Simulation summary

Crystal; Space group; Case; Functional; Remark; Result
SrSbP; P4/nmm, No. 129; +2.4% equibiaxial strain in (001); GGA-PBEsol; doubtful: the k-mesh, or the interpolation on it, may be too coarse; density of states within about 0.2 eV of the Fermi level 0.113 states/eV per atom
SnSb2Te4; R-3m, No. 166; -; rev-vdW-DF2; doubtful: the gap is so narrow that the bands may be crossed or inverted; computed band gap 0.1 eV